First-principles data

## beta-cobalt(111) surface, d_slab = 14.0 Å
PBEsol results
remark: doubtful
magnetocrystalline anisotropy energy E_MCA (positive favors an easy axis): 0.027 meV/atom
magnetocrystalline anisotropy energy per unit film area (positive for an easy axis): 0.573 mJ/m²